DFT results

MnNaKO₂ (space group Cccm, orthorhombic), at 300 K by r²SCAN+U → heat-carrier mean free path (median) 3.8 nm, median group velocity v_g of the heat carriers 2.5 km/s, median τ_ph (heat carriers) 1.6 ps